## C28H30O2S2 (P-1), at 3 GPa
vdW-DF2 results
calculated smallest direct gap: 0.629 eV

## Zn3Mg3S4Se2 (P3m1), +2% [1-100] uniaxial strain, lateral dimensions fixed
r²SCAN50 results
calculated smallest direct gap: 5.581 eV

## hexagonal La2O3 (P-3m1), +1.8% shear strain between [11-20] and [1-100]
r²SCANh results
calculated smallest direct gap: 5.220 eV
energy relative to the unstrained cell: 0.678 meV/atom
shear stress: 0.793 GPa
experiment: La2O3 (C-form, Ia-3): optical gap 5.6 eV (film, onset of strong absorption, UV absorption edge)

## Mg2SnCdSe4 (C2/m), -0.75% biaxial strain in the (010) plane
AK13 results
calculated smallest direct gap: 2.176 eV

## Kr (Fm-3m)
r²SCAN+D3(BJ) results
calculated smallest direct gap: 8.046 eV
experiment: Kr (solid, Fm-3m): band gap 11.6 eV (single crystal)

## chalcopyrite SnZnP2 (I-42d)
DFT-HSE06 results
calculated smallest direct gap: 1.727 eV
experiment: band gap 1.45 eV (chalcopyrite)

## BaLuO6I (P312)
DFT-HSE06 results
calculated smallest direct gap: 3.998 eV

## Hg2Zn3S5 (R3m), -3% uniaxial strain along [1-100]
DFT-HSE06 results
calculated smallest direct gap: 1.535 eV
energy relative to the unstrained cell: 4.298 meV/atom
uniaxial stress, positive in tension: -1.969 GPa

## C50H48N6O2 (P-1)
HSE06+D3(BJ) results
calculated smallest direct gap: 1.302 eV

## LuSF (R-3m), [0001]–[11-20] shear strain: +3.38%
DFT-HSE06 results
calculated smallest direct gap: 4.284 eV
hole mass (harmonic mean over directions): 0.537 m_e

## ordered SrSe0.25Te0.75 (Cmmm), -2.4% uniaxial strain parallel to [100]
DSH results
calculated smallest direct gap: 2.872 eV

## C6H22Br4N2Sn (P-1)
EV93 results
calculated smallest direct gap: 4.317 eV